r2SCAN+rVV10 run on AgNbO₇Se₂ (310) (Cmcm, No. 63), terminated by OSe (out of O₂Se) over 2 O, a half-occupied layer of Ag, Se, 2 O, O (out of O₂Se) and Nb₂O₂, from the bulk band edges finished: E_vac − E_VBM = 5.5 eV
r2SCAN+U run on α-CoO₄S (001), terminated by a half-occupied layer of Co over O finished: local moment on the cobalt atoms nearest the surface = 2.49 μB
r2SCAN run on BaGeO₅Sn (110) (C2/c, No. 15), terminated by O over Ba, from the bulk band edges finished: conduction band minimum below the vacuum level = 4.4 eV
r2SCAN run on BaCuO₃Sr (001) (C2/m, No. 12), terminated by Ba over O (remark: The ionisation energy lies outside the usual range, so it may be wrong) finished: displacement of surface barium atoms away from the middle of the slab = -0.16 angstrom